DFT results

Q: What does r²SCAN+rVV10//rev-vdW-DF2 give for the reaction SiCl* → Cl* + Si* on Si-terminated tetragonal MoSi2(112) precovered with 4.8 Si per nm² (lateral cell area: 1.24 nm²) (remark: not checked against measurements; an adsorbed state may be short-lived)?
A: The reaction energy (each species adsorbed separately) is 0.03 eV.

Task: estimate the rev-vdW-DF2 result for the detachment of a ligand from Ir(acac)3* to form Ir(acac)2* and acac* on the (211) facet of iridium (acac: acetylacetonate) (remark: this method puts whole depositions too far uphill).
Answer: reaction energy (each species adsorbed separately) -3.38 eV

Q: What does r²SCAN+rVV10//rev-vdW-DF2 give for SiCl$_2$I$_2$(ads) → SiClI$_2$(ads) + Cl(ads) on Si-terminated IrSi(011) (axes b < a < c) (remark: not checked against measurements)?
A: The reaction energy (each species adsorbed separately) is -2.05 eV.

Task: estimate the optB88-vdW//rev-vdW-DF2 result for the reaction CHCHC(C)O* + O* → CCHC(C)O* + OH* on Ru(10-15) (remark: not checked against measurements).
Answer: reaction energy (each species adsorbed separately) 0.06 eV

Task: estimate the r²SCAN+rVV10//rev-vdW-DF2 result for loss of one H atom from adsorbed C$_2$H$_4$ to the surface, forming CH$_2$CH* and H*, on Al-terminated RuAl(100) (remark: not checked against measurements).
Answer: reaction energy (each species adsorbed separately) 0.63 eV

Task: estimate the r²SCAN+rVV10//rev-vdW-DF2 result for the reaction Ti(CH3CH(CH3)O)2(NH)* → Ti(CH3CH(CH3)O)2N* + H* on N/Ti-terminated TiN(100) (remark: this method puts whole depositions too far uphill).
Answer: reaction energy (each species adsorbed separately) 0.55 eV

Task: estimate the r²SCAN+rVV10 result for the reaction MoCl5 → MoCl4* + Cl* at a full inhibitor layer of 2,2,6,6-tetramethyl-3,5-heptanedione (enol) (bound by Hthd → C11H19O2* + ½ H2; 1.3 per nm²) on bare W(110) (1.48 nm² cell) (remark: not checked against measurements; other bonds change too).
Answer: reaction energy (from the separated reactants to the adsorbed products) -5.07 eV

Task: estimate the rev-vdW-DF2//r²SCAN+rVV10 result for the reaction C2H5* + H* → C2H6(g) (recombinative desorption) at two neighbouring top atoms (Ga-C2H5 and Ga-H) on H-precovered GaN(0001), reaction site excepted (3/4 ML H, 1.05 nm² supercell) (remark: not checked against measurements).
Answer: reaction energy (to the separated products) 1.99 eV, reaction energy (to the adsorbed products, before desorption) 1.65 eV and desorption energy of the gaseous product 0.35 eV

Q: What does ωB97M-V//r²SCAN+rVV10 give for the reaction O-H* + HfCl4 → O-HfCl3* + HCl at a full inhibitor layer of butanethiol (bound by BuSH + OH* → C4H9S* + H2O; 3.3 per nm²) on amorphous HfO$_2$ film surface with an areal OH density of 6.7/nm² (slab cell with a surface area of 1.19 nm²) (remark: not checked against measurements; one patch of a glass that a learned potential made)?
A: The reaction energy (from the separated reactants to the separated products) is -0.85 eV.

Q: What does optB88-vdW//rev-vdW-DF2 give for the splitting of surface-bound SiClOC(CH$_3$)(CHC(CH$_3$)(O)) into surface-bound acac and SiCl fragments on the NiSi$_2$(111) slab terminated by silicon (acac: acetylacetonate) (remark: not checked against measurements)?
A: The reaction energy (each species adsorbed separately) is 0.75 eV.

Task: estimate the rev-vdW-DF2 result for the dissociation of adsorbed AlCl₄ into adsorbed AlCl₃ and Cl on the Al/Co-terminated CoAl(110) surface (remark: this method puts whole depositions too far uphill; a bond is so stretched that an adsorbate may be little more than its pieces).
Answer: reaction energy (each species adsorbed separately) 0.06 eV

Task: estimate the RPBE//rev-vdW-DF2 result for the reaction Rh(EtCp)* → Rh(cyclo[C(CHCH3)CHCHCHCH])* + H* on Rh(111) precovered with 3.0 I per nm² (lateral cell area: 1.01 nm²) (remark: this method puts whole depositions too far uphill).
Answer: reaction energy (each species adsorbed separately) 0.49 eV

Q: What does r²SCAN+rVV10 give for the reaction AlMe2* → AlMe* + Me* (further dissociation; following AlMe3 → AlMe2* + Me*; the grafted Al is bonded to two O of the surface) on bare amorphous InGaZnO4 (lateral cell area of 1.16 nm²) (remark: not checked against measurements; one patch of a glass that a learned potential made)?
A: The reaction energy is -0.50 eV.

Task: estimate the RPBE//rev-vdW-DF2 result for the reaction MoCp(CO)(NO)* → MoCp(CO)* + NO* on Mo(111) (remark: this method puts whole depositions too far uphill).
Answer: reaction energy (each species adsorbed separately) 0.21 eV

Q: What does optB88-vdW//rev-vdW-DF2 give for conversion of the ring species cyclo[CH(O)CHCHCHCHCHCHCH]* to cyclo[CHCHCHCHCHCHCHCH]* with release of O* onto Cu(111) (remark: not checked against measurements)?
A: The reaction energy (each species adsorbed separately) is -0.63 eV.

Task: estimate the optB88-vdW//rev-vdW-DF2 result for the dissociation of AlH(N(CH$_3$)$_2$)* into Al(N(CH$_3$)$_2$)* and H* on Al/Sc-terminated Al$_3$Sc(111) (remark: this method puts whole depositions too far uphill).
Answer: reaction energy (each species adsorbed separately) 0.15 eV

Q: What does r²SCAN+rVV10 give for the etch step (*Ge)GeCl3 + *Ge-Cl → *Ge-*Ge + GeCl4(g), where the two that stay were already bonded before the step (GeCl4 leaving, with a neighbour's Cl; once the site has reacted with 2 HCl) on dimer-reconstructed Ge(100)-(2×1) surface with each dimer atom capped by one Cl (A = 1.28 nm² per surface cell) (remark: not checked against measurements; includes the strain of a crowded layer)?
A: The reaction energy (to the adsorbed products, before desorption) is 0.84 eV.

Q: What does optB88-vdW//rev-vdW-DF2 give for the elementary step Al(CH$_3$)$_2$Cl* + CuI* → Al(CH$_3$)$_2$ClI* + Cu* on Al-terminated θ-CuAl$_2$(001) (remark: this method puts whole depositions too far uphill; the surface itself rearranges)?
A: The reaction energy (each species adsorbed separately) is 0.26 eV.

Task: estimate the optB88-vdW//r²SCAN+rVV10 result for the reaction Mo(NMe2)4 → MoC8H24N4* (in which the surface's N-Si bond parts; Mo(NMe2)4 = tetrakis(dimethylamido)molybdenum) on amorphous Si3N4 with 4.3 NH2 and 4.3 NH per nm² (1.16 nm² cell) (remark: not checked against measurements; a structure isn't fully relaxed; its edge-sharing tetrahedra may be unusually reactive; one patch of a glass that a learned potential made; other bonds change too; the slab has a lower form).
Answer: reaction energy (from the separated reactants to the adsorbed products) -1.44 eV

Task: estimate the r²SCAN+rVV10//rev-vdW-DF2 result for the reaction Mo(N(CH3)2)4* + H* → Mo(N(CH3)2)3* + HN(CH3)2* on Si-terminated Mo3Si(110) (remark: this method puts whole depositions too far uphill; an adsorbed state has a lower form, perhaps behind a barrier).
Answer: reaction energy (each species adsorbed separately) -3.42 eV

Task: estimate the RPBE//rev-vdW-DF2 result for the reaction iPr-amd* → CH3CH(CH3)NCCH3* + CH3CH(CH3)N* on Si-terminated CoSi2(111) (iPr-amd: N,N'-diisopropylacetamidinate) (remark: not checked against measurements).
Answer: reaction energy (each species adsorbed separately) -0.36 eV

Q: What does r²SCAN on r²SCAN+rVV10 geometries give for the reaction Si-CH3 + NH3 → Si-NH2 + CH4 of one molecule with one Si-CH3 bond in hydrogenated amorphous silicon-carbon alloy (a-SiC:H) with 42 at.% H (model composition Si$_{40}$C$_{44}$H$_{60}$) (lowest obtained in a survey of bonds of the same type) (remark: the same calculation in r2SCAN+rVV10 missed its lab check on reaction energies; the glass is a bond-switching model)?
A: The reaction energy (from the free gas and the empty glass, with the by-product removed to the gas, negative if favourable) is -0.88 eV.

Task: estimate the optB88-vdW//rev-vdW-DF2 result for the reaction Al(CH3)3Cl* + TiCpCl2* → Ti(CH3)CpCl2* + Al(CH3)2Cl* on Al-terminated γ-TiAl(110) (remark: this method puts whole depositions too far uphill).
Answer: reaction energy (each species adsorbed separately) 0.16 eV

Q: What does rev-vdW-DF2//r²SCAN+rVV10 give for the reaction C2H5* → H* + C2H4(g) (β-hydride elimination; the group's β H atom goes to the Si atom that bore the alkyl) at two bonded surface atoms (Si-C2H5 and C-H) on otherwise H-covered 4H-SiC(11-20) (1.07 nm² cell) (remark: not checked against measurements)?
A: The reaction energy (to the separated products) is 1.38 eV, the reaction energy (to the adsorbed products, before desorption) is 1.19 eV and the desorption energy of the gaseous product is 0.19 eV.

Q: What does rev-vdW-DF2 give for MoO(NH$_3$)Cl* decomposition to MoO(NH$_2$)Cl* + H* over Mo/N-terminated β-Mo$_2$N(001) (remark: this method puts whole depositions too far uphill)?
A: The reaction energy (each species adsorbed separately) is -0.46 eV.

Q: What does RPBE//rev-vdW-DF2 give for the surface reaction CH$_3$O(ads) → HCHO(ads) + H(ads) on ScSi(010) with mixed Sc/Si termination (c < a < b) (remark: not checked against measurements)?
A: The reaction energy (each species adsorbed separately) is 0.56 eV.

Q: What does r²SCAN+rVV10 give for the reaction Br* + H* → HBr(g) (recombinative desorption) at two top atoms that surface each other across a trough (Ge-Br and Ge-H) on Si(110) surface with its remaining dangling bonds terminated by H (lateral cell area of 1.25 nm²) (remark: not checked against measurements)?
A: The reaction energy (to the separated products) is 2.57 eV.

Task: estimate the optB88-vdW//rev-vdW-DF2 result for the reaction Al(CH3)ClI* → Al(CH3)Cl* + I* on Al-terminated Al3Ta(110) (remark: this method puts whole depositions too far uphill).
Answer: reaction energy (each species adsorbed separately) 0.30 eV

Q: What does HSE06-D3(BJ)//r²SCAN+rVV10 give for the reaction MoF6 → MoF5* + F* at a full inhibitor layer of butylphosphonic acid (bound by BuPO3H2 + OH* → PC4H10O3* + H2O; 3.4 per nm²), less one molecule per cell, on amorphous SiO$_2$ film surface with an areal OH density of 4.1/nm² (slab cell with a surface area of 1.45 nm²) (remark: not checked against measurements; one patch of a glass that a learned potential made; the slab has a lower form)?
A: The reaction energy (from the separated reactants to the adsorbed products) is -0.03 eV.

Task: estimate the rev-vdW-DF2//r²SCAN+rVV10 result for the reaction Mo(CO)6 → Mo(CO)5* + CO* on pristine Pt(111) (slab cell with a surface area of 1.07 nm²) (remark: not checked against measurements; its electronic state is in doubt).
Answer: reaction energy (from the separated reactants to the adsorbed products, with the surface annealed) -3.18 eV

Q: What does RPBE//r²SCAN+rVV10 give for the reaction Cl* + H* → HCl(g) (recombinative desorption) at the two atoms of one dimer (C-Cl and C-H) on otherwise H-covered diamond(001)-2×1 (lateral cell area of 1.01 nm²) (remark: not checked against measurements)?
A: The reaction energy (to the separated products) is 2.41 eV.

Q: What does r²SCAN+rVV10//rev-vdW-DF2 give for the splitting of adsorbed Ta(NH$_3$)F$_2$ into adsorbed Ta(NH$_3$)F and one fluorine adatom on the nitrogen-terminated (10$\bar{1}$1) plane of epsilon-phase TaN (remark: this method puts whole depositions too far uphill)?
A: The reaction energy (each species adsorbed separately) is -0.13 eV.